r²SCAN gives monoclinic Ca₂Pd₆BiSb [C2/m] an optical absorption per unit volume of a small spherical particle in water between 400 and 700 nm of 21 μm²/μm³ and an optical absorption per unit volume of a small spherical particle in water between 700 and 1350 nm of 5.2 μm²/μm³. r2SCAN shifted to the HSE06 gap gives orthorhombic BaEu₂ZnO₅ [Pnma] a refractive index n (λ → ∞) of 2.07, an optical permittivity ε_opt of 4.30, a n(589 nm) of 2.17, a Δn (long-wavelength limit) of 0.050, a birefringence Δn at 589 nm of 0.071 and a νd of 10. r2SCAN+U+rVV10 predicts that CdCl2-type cobalt chloride has a ratio of bulk modulus to shear modulus of 1.89, a longitudinal speed of sound of 3.73 km s⁻¹, a vt of 2.08 km s⁻¹, a Debye-averaged speed of sound of 2.31 km s⁻¹, a θD of 250 K and a κph,min of 0.58 W/m-K. r²SCAN predicts that monoclinic K₂Ag₂F₅ [C2/m] has a shortest Ag–F bond length of 2.11 Å and a shortest K–F bond length of 2.57 Å.